Calculated properties

With transition-state theory on HSE06-D3(BJ)//r2SCAN+rVV10, we obtain for the reaction SiH4 → SiH3* + H* (opening one of the surface's Si-Si bonds) on Si(100)-(2×1) with two Cl per dimer, one on each dimer atom (1.18 nm² periodic slab, gas held at 10 Pa) (remark: r2SCAN+rVV10 missed its lab check on sticking probabilities; the product can fall back, so it assumes a further step that takes 1 s; with estimated vibrations) a log10(r_net / s⁻¹) per site at 150 °C, competing reactions neglected of -24.1, a log10(r_net / s⁻¹) per site at 250 °C, competing reactions neglected of -19.1, a log10(r_net / s⁻¹) per site at 350 °C, competing reactions neglected of -16.1 and a log10(r_net / s⁻¹) per site at 450 °C, competing reactions neglected of -15.4. Calculations on the reaction MoO2Cl2 → MoO2Cl* + Cl* at a full inhibitor layer of trimethoxy(propyl)silane (bound by Si(nPr)(OMe)3 + H* → SiC5H13O2* + CH4O; 2.5 per nm²) on amorphous HfO2 with 6.7 OH per nm² (1.19 nm² cell, gas at 10 Pa) with transition-state theory on r2SCAN+rVV10 (remark: not checked against measurements; from a constrained structure, not a true saddle; in the adsorbed product the ligand only bridges to the surface; one patch of a glass that a learned potential made; the product can fall back, so it assumes a further step that takes 1 s; the top may be a constrained point on the way into the layer; with estimated vibrations) yield a log10(r_net / s⁻¹) per site at 250 °C, competing reactions neglected of -2.0, a log10(r_net / s⁻¹) per site at 400 °C, competing reactions neglected of -4.6 and a log10(r_net / s⁻¹) per site at 550 °C, competing reactions neglected of -6.3. With transition-state theory on optB88-vdW//r2SCAN+rVV10, we obtain for the reaction [C5HF6O2]* + MoO2Cl2 → Cl* + [C5HF6O2]MoO2Cl at a full inhibitor layer of hexafluoroacetylacetone (enol) (bound by Hhfac + NH2* → C5HO2F6* + NH3; 1.7 per nm²), less one molecule per cell, on non-crystalline Si3N4 with 4.3 surface NH2 and 4.3 surface NH per square nanometer (1.16 nm² periodic slab, gas held at 10 Pa) (remark: not checked against measurements; its edge-sharing tetrahedra may be unusually reactive; one patch of a glass that a learned potential made; the slab has a lower form; with estimated vibrations) a log10(r_net / s⁻¹) per site at 250 °C, competing reactions neglected of -13.0, a log10(r_net / s⁻¹) per site at 400 °C, competing reactions neglected of -10.2 and a log10(r_net / s⁻¹) per site at 550 °C, competing reactions neglected of -8.3. With transition-state theory on ωB97M-V//r2SCAN+rVV10, we obtain for the reaction [C5H9O2]* + MoO2Cl2 → Cl* + [C5H9O2]MoO2Cl at a full inhibitor layer of pivalic acid (bound by tBuCOOH + OH* → C5H9O2* + H2O; 3.6 per nm²), less one molecule per cell, on amorphous Al2O3 surface bearing 7.2 OH groups per nm² (1.11 nm² periodic slab, gas held at 10 Pa) (remark: not checked against measurements; from a constrained structure, not a true saddle; one patch of a glass that a learned potential made; the products lie above the transition state; the slab has a lower form; with estimated vibrations) a log10(r_net / s⁻¹) per site at 250 °C, competing reactions neglected of -8.6, a log10(r_net / s⁻¹) per site at 400 °C, competing reactions neglected of -6.7 and a log10(r_net / s⁻¹) per site at 550 °C, competing reactions neglected of -5.5. With transition-state theory on optB88-vdW//r2SCAN+rVV10, we obtain for the reaction O-H* + MoOCl4 → O-MoOCl3* + HCl at a full inhibitor layer of (dimethylamino)trimethylsilane (bound by SiMe3(NMe2) + H* → SiC3H9* + C2H7N; 2.8 per nm²) on amorphous SiO2 surface bearing 4.1 OH groups per nm² (1.45 nm² periodic slab, gas held at 10 Pa) (remark: not checked against measurements; one patch of a glass that a learned potential made; the slab has a lower form; with estimated vibrations) a log10(r_net / s⁻¹) per site at 250 °C, competing reactions neglected of -16.4, a log10(r_net / s⁻¹) per site at 400 °C, competing reactions neglected of -13.0 and a log10(r_net / s⁻¹) per site at 550 °C, competing reactions neglected of -10.8. With transition-state theory on optB88-vdW//r2SCAN+rVV10, we obtain for the reaction HfCl4 → HfCl3* + Cl* at a full inhibitor layer of 3-hexyne (bound by hexyne → C6H9* + ½ H2; 2.7 per nm²) on bare Cu(111) (1.48 nm² cell, gas at 10 Pa) (remark: not checked against measurements; the inhibitors move aside, over an unknown barrier; the product can fall back, so it assumes a further step that takes 1 s; with estimated vibrations) a log10(r_net / s⁻¹) per site at 150 °C, competing reactions neglected of -6.8, a log10(r_net / s⁻¹) per site at 250 °C, competing reactions neglected of -7.8 and a log10(r_net / s⁻¹) per site at 350 °C, competing reactions neglected of -8.5. Calculations on the reaction Ru(EtCp)2 → C14H17Ru* + H* (by C-H scission; Ru(EtCp)2 = bis(ethylcyclopentadienyl)ruthenium) at a full inhibitor layer of pentanenitrile (bound by BuCN → C5H8N* + ½ H2; 2.5 per nm²), less one molecule per cell, on clean (0001) facet of Ru (1.57 nm² periodic slab, gas held at 10 Pa) with transition-state theory on optB88-vdW//r2SCAN+rVV10 (remark: not checked against measurements; assumes that the H is carried off; with estimated vibrations) yield a log10(r_net / s⁻¹) per site at 150 °C, competing reactions neglected of 2.0, a log10(r_net / s⁻¹) per site at 250 °C, competing reactions neglected of 2.4 and a log10(r_net / s⁻¹) per site at 350 °C, competing reactions neglected of 1.8. Calculations on the reaction MoO2Cl2 → MoO2Cl* + Cl* at a full inhibitor layer of pivalic acid (bound by tBuCOOH → C5H9O* + O* + ½ H2; 2.6 per nm²), less one molecule per cell, on clean (110) facet of Mo (1.54 nm² periodic slab, gas held at 10 Pa) with transition-state theory on r2SCAN+rVV10 (remark: not checked against measurements; an upper limit; with estimated vibrations) yield a log10(r_net / s⁻¹) per site at 250 °C, competing reactions neglected of 4.2, a log10(r_net / s⁻¹) per site at 400 °C, competing reactions neglected of 4.2 and a log10(r_net / s⁻¹) per site at 550 °C, competing reactions neglected of 4.1.